Computed values

CuKO2 (Cmcm), (100) slab, d_slab = 8.9 Å by HSEsol -> calculated band gap E_g 2.44 eV
AuFe4Ta (F-43m) by optPBE-vdW -> mean density of states in a window of roughly ±0.4 eV centred on E_F 0.889 states/eV per atom, spin polarisation near the Fermi level -23.65 %, maximum atom-resolved spin moment 1.794 Bohr magnetons
Al3V5 (I-4m2), (100) slab, d_slab = 9.2 Å by r2SCAN -> workfunction 4.53 eV
ordered Cd0.2Hg0.8Te (Imm2), (010) slab, d_slab = 11.5 Å by HSE06 -> E_vac − E_CBM 4.05 eV
LuSBr (Pmmn), As atom occupying a S lattice site, 1 out of 8 by rVV10 -> total spin magnetic moment of the cell 1 Bohr magnetons, maximum atom-resolved spin moment 0.445 Bohr magnetons
ordered InP0.5Sb0.5 (P1), neutral In on the Sb site (site 1 of 2), 32 atoms/cell by B1WC (remark: doubtful) -> calculated widest DOS gap near the Fermi level E_F 0.489 eV, calculated energy of the lowest unoccupied state relative to the highest occupied state 0.489 eV
AuBa2P (Fm-3m), (110) slab, d_slab = 11.0 Å by LDA -> ionization energy 3.29 eV
Rb2HgO2 (I4/mmm) by r2SCAN+D4 -> E_form -1.17 eV per atom
Zn8Hf (I4/mmm) by r2SCAN -> volume 15.0 Å³/atom
PdTi5 (P4/mmm), (110) slab, d_slab = 6.1 Å by PBEsol -> surface energy per unit area 1.91 J m-2
RuCa6O8 (I4/mmm), neutral Ru on the Ca site, 30 atoms/cell by r2SCAN (remark: doubtful: the average over energy may be far from the value at the Fermi level itself, and can even change the other way) -> mean density of states in a window of roughly ±0.4 eV centred on E_F 0.182 states/eV per atom, spin polarisation near the Fermi level -57.73 %
MgCs2Br4 (I4/mmm), (100) slab, d_slab = 10.7 Å by LDA -> E_vac − E_CBM 2.20 eV